Compound  Symmetry  Theory  Mean Bader basin volume (Sr) [Å³]  Mean Bader basin volume (Cu) [Å³]  Mean Bader basin volume (Ag) [Å³]
orthorhombic Sr$_{2}$Cu$_{2}$Ag  Immm  r²SCAN  21.1  24.1  30.3